According to harmonic transition-state theory on rev-vdW-DF2, the reaction BOC(CH3)(CHC(CH3)(O))* → acac* + B* on Ru(10-15) (acac: acetylacetonate) (remark: this method missed its lab check on barriers) has a log10 of the forward rate constant in s⁻¹ (200 °C) of 4.4, a log10 of the forward rate constant in s⁻¹ (300 °C) of 5.9, a log10 of the forward rate constant in s⁻¹ (400 °C) of 6.9 and a log10 of the backward rate constant in s⁻¹ (300 °C, per site at unit coverages) of 6.4. According to PBEsol on HSE06 geometries, the divacancy in germanium (at the measured lattice, charge -1, spin 1/2, about Cs symmetry, nucleus: Ge with 4 Ge at 2.45 to 2.54 Å, 3.97 Å from the atom with the most spin, mean of 2 alike) (remark: this charge is never the stable one; another electronic state than HSE06's; may be spin-contaminated) has a net spin on the atom (in its Voronoi cell) of 0.030 electrons. At the PBEsol level, the band of the wag of SiH2 bonded to C and Si (mixed with the rock of CH3 bonded to Si; one mode per cell) at the reacting site after the step SiH3CH3(g) → SiH2CH3* + H* (at the two atoms of one dimer (bare Si and bare Si)) on pristine Si(001)(2×1) (2.4 nm² per periodic cell) (remark: not checked against measurements; the product may have lower forms; rough, from few k-points) shows an infrared intensity (per cell, summed over both in-plane directions) of 18 km/mol. At the PBE0-D3(BJ)/SMD//B3LYP-D4 with no outer waters level, the aqueous conversion of [NiF3(OH)(H2O)2]²⁻ (distorted octahedral, triplet) to [NiF3(OH)(H2O)]²⁻ (square pyramidal, triplet) (H₂O(l) used to balance the equation) (remark: not checked against measurements; a species may have a lower form) shows a standard Gibbs energy change at 25 °C of -3.6 kJ/mol. At the r²SCAN-D4//ωB97X-D3(BJ) level, the gas-phase dissociation MnOCl2 → MnOCl + Cl (remark: not checked against measurements) shows a bond dissociation energy at 0 K of 3.55 eV. According to r²SCAN, an O atom (bonded to 3 In and 2 Ga; 3.95 Å from the defect) at interstitial H (charge -1; as a hydroxyl; nearest metals Zn at 2.4 Å, Zn at 2.5 Å, In at 2.6 Å, Zn at 3.0 Å and Ga at 3.4 Å) in amorphous InGaZnO₄ (a-InGaZnO₄) (remark: such values missed their lab check; a learned potential made the glass; metals trap two of the electrons, and in HSE06 such forms are almost never as stable as charge +1; the sign means little, as η is near 1) has a quadrupole coupling C_Q of ¹⁷O of 2.75 MHz and a field-gradient asymmetry η of 0.93. According to transition-state theory on optB88-vdW//r²SCAN+rVV10, Mo(CO)6 adsorbed on a full inhibitor layer of acetylacetone (enol) (bound by Hacac + NH2* → C5H7O2* + NH3; 3.4 per nm²) on amorphous Si3N4 with 4.3 NH2 and 4.3 NH per nm² (1.16 nm² cell, gas at 10 Pa) (remark: not checked against measurements; one patch of a glass that a learned potential made; the slab has a lower form; with estimated vibrations) has a log10 of the equilibrium fractional coverage by the intact molecule, ignoring reactions (250 °C) of -7.4. According to transition-state theory on PBE0-D3(BJ), the gas-phase reaction W(OiPr)5 → WH(OiPr)4 + Me2CO (remark: not checked against measurements; the saddle lies below the separated products) has a log10 of the high-pressure rate constant in s⁻¹ (200 °C) of -5.5, a log10 of the high-pressure rate constant in s⁻¹ (300 °C) of -2.2 and a log10 of the high-pressure rate constant in s⁻¹ (400 °C) of 0.1. At the LAK + Landauer transport level, the bcc-Mo Σ11[1-10](113) STGB with F impurities (interstitial dopant, areal concentration 3.04×10¹⁸ m⁻²) (remark: the same calculation in r2SCAN missed its lab check on pure metals' clean boundaries; the solute changed the boundary's structure; may not be converged) shows a specific resistance added to the clean boundary's of 0.205 fΩ m², a specific resistance of 1.12 fΩ m², a mean electron reflection probability of 56.7 % and a Landauer conductance per area of 0.5087 ×10¹⁵ S/m². At the RPBE//rev-vdW-DF2 level, SiF2CH3 adsorbed on Si-terminated TaSi2(10-12) (remark: the same calculation in rev-vdW-DF2 missed its lab check) shows a formation energy (against CH4(g), SiH4(g), HF(g) and H2(g)) of -2.06 eV. At the ωB97M-V/SMD//B3LYP-D4 level, the first transition state in the aqueous oxidation of the Ge-Ge bond of Ge(GeH3)2F-GeH3 (a cluster model of germanium) by H2O2 (3 further explicit waters, etchant at 1 mol/L, multistep oxidation; at this point: Ge-O forms and 2 H transfers) shows a Ge-Ge Wiberg bond order (bond to the leaving group) of 0.96, an intrinsic atomic orbital charge on the central Ge of 0.50 e, an intrinsic atomic orbital charge on the leaving Ge of 0.27 e and a Ge-O Wiberg bond order (forming bond) of 0.32. According to r²SCAN, a C-on-O substitution adjacent to a Si-on-Hf substitution in monoclinic hafnium dioxide (charge +2, at a 3-fold site of O, C1 symmetry, local vibrational mode: the 2nd highest of 2) (remark: its lab check passed, but had no case like this; may lie within the host's longitudinal optical band) has an isotope shift of the harmonic wavenumber (¹³C in place of ¹²C at the defect's C) of -16.1 cm-1, an isotope shift of the harmonic wavenumber (³⁰Si in place of ²⁸Si at the defect's Si) of -2.3 cm-1 and an isotope shift of the harmonic wavenumber (¹⁸O in place of ¹⁶O at an O 1.43 Å from the defect's C) of -14.2 cm-1. According to HSE06 (partly with r²SCAN force constants) + T-matrix and Boltzmann transport, Au on Al's site in wurtzite AlN (P63mc) (charge +1, 3 unpaired electrons, no free-carrier scattering, 1e20 defects/cm³) (remark: the same calculation in r2SCAN missed its lab check on dopants that give free carriers; the defect's scattering is probably a little low; leaves out scattering by the defect's spin or reorientation; from a small supercell, whose images affect the defect strongly) has a mean phonon-defect scattering rate (2 THz) of 56 ns⁻¹, a mean phonon-defect scattering rate (3 THz) of 160 ns⁻¹, a mean phonon-defect scattering rate (4 THz) of 48 ns⁻¹, a mean phonon-defect scattering rate (6 THz) of 48 ns⁻¹, a mean phonon-defect scattering rate (8 THz) of 95 ns⁻¹ and a mean phonon-defect scattering rate (12 THz) of 140 ns⁻¹. At the r²SCAN level, an added nitrogen atom in amorphous WN (in one cell, at the most stable site, with nearby atoms W 2.00, W 2.09, W 2.17, W 2.23, W 2.33 Å away) (remark: a learned potential made the glass) shows a Bader charge of N of -1.44 e, a rough partial volume of N of 3.1 Å³ and a largest displacement of a host atom (one of W) of 0.74 Å. At the HSE06 level, interstitial H in a non-crystalline In-Ga-Zn mixed oxide (In:Ga:Zn = 1:4:1 by moles of metal) (model 5 (174 atoms/cell)) (remark: a learned potential made the glass; not checked against measurements; the RPA puts such levels lower in energy) shows a transition level below conduction band (+1/-1, between each charge's most stable site, counting only the hydride at -1) of -0.65 eV and a transition level below conduction band (+1/-1, between each charge's most stable site) of -0.52 eV. According to r²SCAN+rVV10 with HSE06 band edges, C at an interstitial site in alpha-germanium monoselenide (Pnma) (best-case growth conditions for incorporation, μ_C = 0 eV with the elemental standard state as zero) (remark: a lower state may be missing; not checked against measurements) has a formation energy with Fermi level at valence band top (charge +3) of 3.66 eV, a formation energy with Fermi level at valence band top (charge +2) of 3.10 eV, a formation energy with Fermi level at valence band top (charge +1) of 3.33 eV, a formation energy with Fermi level at valence band top (charge -1) of 4.17 eV, a formation energy with Fermi level at valence band top (charge -2) of 4.69 eV and a formation energy with Fermi level in mid gap of 3.34 eV. At the r²SCAN+rVV10 level, CoCp(CO)2 adsorbed on bare bixbyite Y2O3(111) (coverage 0.52 per nm², intact) shows a shortest bond from adsorbate Co to surface Y of 2.95 Å, a shortest bond from adsorbate C to surface Y of 2.77 Å, a shortest bond from adsorbate O to surface Y of 2.35 Å, a shortest bond from adsorbate C to surface O of 1.36 Å, a largest change in Co-C bond length on adsorption of 0.167 Å and a largest change in C-O bond length on adsorption of 0.100 Å. According to scalar-relativistic ωB97M-V, a two-atom system of uncharged Cl and Fe in free space (head-on impact, CM-frame energies, lowest electronic state obtained) (remark: not checked against measurements) has a distance of closest approach (at 1 eV) of 1.580 Å, a distance of closest approach (at 3 eV) of 1.513 Å, a distance of closest approach (at 10 eV) of 1.363 Å, a distance of closest approach (at 30 eV) of 1.157 Å, a distance of closest approach (at 100 eV) of 0.892 Å and a distance of closest approach (at 300 eV) of 0.691 Å. According to r²SCAN + a Boltzmann size-effect model, nickel monosilicide (Pmmn) (top-surface normal (101), J ∥ [010], single crystal, p = 0, b > a setting) (remark: not checked against measurements; its bulk resistivity comes from a calculation that missed its lab check) has a thin-film resistivity at 295 K (5 nm thick) of 26.9 μΩ cm, a thin-film resistivity at 295 K (10 nm thick) of 18.9 μΩ cm and a thin-film resistivity at 295 K (20 nm thick) of 14.6 μΩ cm. According to DD-RSH-CAM, a Fe-on-Mo substitution in 2H-molybdenum(IV) sulfide (remark: this method missed its lab check on levels) has a zero phonon line (electron capture at charge 0) of 0.98 eV, a relaxation energy (electron capture at charge 0) of 0.03 eV, an emission peak if radiative (electron capture at charge 0) of 0.95 eV and an emission width at 300 K (electron capture at charge 0) of 0.09 eV. At the r²SCAN level, zb-AlN:Li,V with Li on 4.17% and V on 4.17% of cation sites (fully relaxed, single Al₄₄Li₂V₂N₄₈ SQS) (remark: not checked against measurements) shows a lattice constant a of 4.382 Å. According to r²SCAN+rVV10, the etch step (*O)2SiF2 + PF5(g) → (*O)SiF3 + *OPF4 (PF5 breaking the Si-O back bond) on α-quartz SiO₂(0001) surface with 9.7 geminal OH groups per nm² (A_cell = 1.44 nm²) (remark: charges from the smooth valence density) has a total Bader charge of the atoms that came from the gas (at the transition state) of -0.15 e and a total Bader charge of the atoms that came from the gas (with the products adsorbed) of -0.15 e. According to one-shot HSE06 on r²SCAN+rVV10 orbitals and geometries, an unsupported 5-cation-layer Hf₀.₅Zr₀.₅O₂ (101) slab cleaved from the tetragonal P42/nmc phase (indexing cell: 3.6 × 3.6 × 5.2 Å, cation order: alternating Hf/Zr planes, biaxial strain: +3%, adsorbates: none) (remark: this method missed its lab check; it may have no barrier to the lower form; only metastable; the k-mesh can miss a band edge) has an ionisation energy (from the bulk band edge, polarization's positive face) of 8.06 eV and an ionisation energy (from the bulk band edge, polarization's negative face) of 8.17 eV. According to r²SCAN+rVV10, polar orthorhombic (Pca21) HfO2 with N on 3.12% of the anion sites and compensating vacancies on 1.56% of the O sites ((111) film at 0% biaxial strain, Hf32O61N2 cell, single domain, axis 1 the long one and 3 along the polarization as counted from fluorite) (remark: not checked against measurements) has an elastic constant C44 of 93 GPa, an elastic constant C55 of 93 GPa and an elastic constant C66 of 130 GPa.